{"formula": "B6Al2P7As", "sg": "P3m1, trigonal", "xc": "PET-OMAD-S (machine-learned potential)", "Voigt–Reuss–Hill shear modulus [GPa]": 74.15, "Young's modulus E in the Hill approximation [GPa]": 185.8, "C11 [GPa]": 208.1, "C12 [GPa]": 55.52, "C13 [GPa]": 81.43, "C33 [GPa]": 303.9}
{"formula": "ordered Sn0.75Ge0.25Se", "sg": "P4/mmm, tetragonal", "xc": "r2SCAN", "volume per atom [Å³/atom]": 26.0}
{"formula": "Ba2CuTeSe6", "sg": "I4/m, tetragonal", "case": "at 0.5 GPa", "xc": "PBEsol", "volume per atom [Å³/atom]": 27.3}
{"formula": "BiSbSeTe2", "case": "sheet, +3% uniaxial strain along a shortest lattice vector", "xc": "r2SCAN", "electron affinity (EA) [eV]": 4.55}